Computed values

crystal  space group  case  theory  remark  ΔE_sub [eV]
Ga2Al4N3As3  P3m1, #156  Hg substituting for Al (next to 4 As), on 1 of 12 sublattice sites  DFT (LDA)  doubtful: it includes the strain energy of another functional's geometry  1.5
thallium lead telluride Tl4PbTe3  I4/mcm, #140  Sb substituting for Te (8-fold site), on 1 of 12 sublattice sites  WC  doubtful  1.1
Mg2Ta2Ir3 intermetallic  R-3m, #166  Pt substituting for Ir (11-fold site), on 1 of 12 sublattice sites  PET-MAD-S 1.6 (machine-learned potential)  -  -0.2
L12 PdCu3  -  Zr substituting for Pd, on 1 of 8 sublattice sites  DFT-PBEsol  -  0.5
Nb14MoIn intermetallic  P4/mmm, #123  vanadium substituting for Nb (site 2 of 5), on 1 of 28 sublattice sites  PET-MAD-S 1.6 (machine-learned potential)  -  0.3
Y6SbP2S3  P-1, #2  C substituting for S (site 2 of 2), on 1 of 9 sublattice sites  rev-vdW-DF2  doubtful: it includes the strain energy of another functional's geometry  3.8
strontium palladium indium arsenide Sr2Pd4InAs3  C222, #21  Cd substituting for Pd (site 1 of 3), on 1 of 12 sublattice sites  PET-OMat-S (machine-learned potential)  -  0.6
Au5Ag5Sn2 intermetallic  C2/m, #12  In substituting for Sn, on 1 of 6 sublattice sites  AM05  doubtful: it includes the strain energy of another functional's geometry  -0.2
SiO2  P6322, #182  Zn substituting for Si, on 1 of 12 sublattice sites  DFT-PBEsol  -  9.3
scandium iridium oxide Sc3IrO6  R-3, #148  Ca substituting for Sc, on 1 of 12 sublattice sites  DFT-PBEsol  -  2.0
layered LiNbO2  -  Au substituting for Li, on 1 of 8 sublattice sites  hybrid DFT (HSE06)  -  7.1
β-TaNO  P21/c, #14  Au substituting for Ta, on 1 of 8 sublattice sites  hybrid DFT (HSE06)  -  11.5
calcium yttrium rhodium germanide CaYRh4Ge4  P4/mmm, #123  Zr substituting for Y, on 1 of 4 sublattice sites  SG4  doubtful: it includes the strain energy of another functional's geometry  1.1
Al6N3P2As  Pm, #6  Te substituting for As, on 1 of 4 sublattice sites  DFT (LDA)  doubtful: it includes the strain energy of another functional's geometry  1.2
pyrochlore Mn2Sb2O7  -  S substituting for O (4-fold site), on 1 of 28 sublattice sites  r2SCAN+rVV10  not the ground state; doubtful: it includes the strain energy of another functional's geometry  1.0
Al2B4PAs5  Cm  Si substituting for As (site 3 of 5), 1 in 15  hybrid DFT (HSE06)  doubtful: it includes the strain energy of another functional's geometry  0.8
CoPtCu2 intermetallic  P4mm, #99  Pd substituting for Pt, on 1 of 8 sublattice sites  PET-OMat-S (machine-learned potential)  -  0.2
Sn3Ge2Si  Pmm2, #25  P substituting for Si (site 1 of 2), on 1 of 4 sublattice sites  PET-MAD-S 1.6 (machine-learned potential)  -  0.1
lead zirconium oxide PbZrO3  Pbam, #55  Ga substituting for Pb (8-fold site), on 1 of 8 sublattice sites  hybrid DFT (HSE06)  -  0.7
CuAu-ordered CuInS2  -  Pb substituting for In, on 1 of 8 sublattice sites  DFT (r2SCAN)  -  1.5
TaPt3S4Se4  P3m1  Te substituting for S (site 4 of 4), 1 in 12  PET-OMAD-S (machine-learned potential)  doubtful: it includes the strain energy of another functional's geometry  1.0
NiAl7  Fm-3m  Si substituting for Al (next to 12 Al), 1 in 28  r2SCAN+SOC  -  0.3
CrTi3C2N2  P4mm  P substituting for C (next to 1 Cr and 5 Ti), 1 in 8  MACE-MPA-0 (machine-learned potential)  -  1.4
CuAsO4  I-4, #82  Ag substituting for Cu, on 1 of 4 sublattice sites  DFT (r2SCAN)  -  1.2